r2SCAN ΔSCF on r2SCAN+rVV10 geometries gives a surface W atom (bonded to 10 W, and to Cl and Al of the adsorbate; 0.1 Å above the adsorbate-free surface's top heavy atom) beside reacted AlMe2Cl (split into C2H6Al (on W) and Cl (on W)) on clean W(110) (adsorbate coverage of 0.88 per nm²) (remark: its lab check passed, but had no case like this; other products may be lower) a W 4f7/2 binding energy (referenced to the Fermi level, calibrated to one measured line) of 31.24 eV, a W 4f7/2 binding energy shift relative to the substrate peak of -0.15 eV, a W 4f7/2 initial-state shift vs. the substrate line of 0.01 eV and a screening component of the substrate-referenced tungsten 4f7/2 binding-energy shift of -0.16 eV.